Calculated properties

| formula | case | functional | remark | (+4/+2) charge transition level above the VBM of β-Ga2O3 [eV] |
|---|---|---|---|---|
| complex of one oxygen vacancy and 2 hydrogen atoms near the interface of amorphous Al2O3 with the β-Ga2O3(-201) substrate | distance into β-Ga2O3 from interface 1: 3.3 Å | HSE06 hybrid DFT | one site in one model; the passivant doesn't stay bonded at the defect; includes a wider rearrangement of the stack; its depth differs with its charge; this method missed its lab check | 1.80 |